Calculated properties

Compound	Space group	Theory	Lowest ω_opt(Γ) (< 0 if imaginary) [cm-1]
TaNb2	I4/mmm	MACE-MPA-0 (machine-learned potential)	138.8